DFT results

We ran DFT (r2SCAN) on Mn5Pd (Cmmm) (face: (1 3 1)) and found that its surface energy γ of the (131) face with its energetically favored termination is 1.68 J/m2 and its (131) work function for the energetically most favorable termination is 4.29 eV.